First-principles data

Task: estimate the r2SCAN meta-GGA result for C on Al's site next to Y on Al's site in alpha-Al2O3 [R-3c] (charge -1, C1 symmetry) (remark: the structure may be metastable in r2SCAN).
Answer: average distance between the defect C atom and 2 neighboring O atoms 1.476 angstrom and total spin magnetic moment 0 μB